Simulation summary

r2SCAN on HSE06 geometries predicts that the Mg_Si-B_Si complex in 4H-carborundum (space group P6₃mc) (4H polytype, charge -2, spin 1/2, on the quasi-cubic site of Si and the quasi-cubic site of Si, about C1 symmetry, nucleus: C with 1 B at 1.78 Å and 3 Si at 1.88 to 1.90 Å, 2.63 Å from the atom with the most spin) (remark: in a test radical the isotropic part was over 25% off the all-electron value) has an A_iso(¹³C) of 57.4 MHz and a b(¹³C) (where A∥ = a + 2b) of 8.59 MHz. DD-PBE0 on HSE06 geometries gives Mo on C's site in C (space group Fd-3m) (charge 0, spin 1, about Td symmetry, nucleus: C with 4 C at 1.54 Å, 3.57 Å from the atom with the most spin, mean of 6 alike) an A_iso(¹³C) of 0.02 MHz, a b(¹³C) (where A∥ = a + 2b) of 0.45 MHz and a N↑ − N↓ in the atom's Voronoi cell of 0.000 electrons. PBEsol on HSE06 geometries gives C on O's site next to Ca on Al's site in alpha-Al2O3 (space group R-3c) (charge -1, spin 1, about C1 symmetry, nucleus: C with 3 Al at 1.91 to 2.08 Å and 1 Ca at 2.34 Å, part of the defect and with the most spin) an A_iso(¹³C) of 30.9 MHz, a b(¹³C) (where A∥ = a + 2b) of -33.3 MHz and a N↑ − N↓ in the atom's Voronoi cell of 1.421 electrons.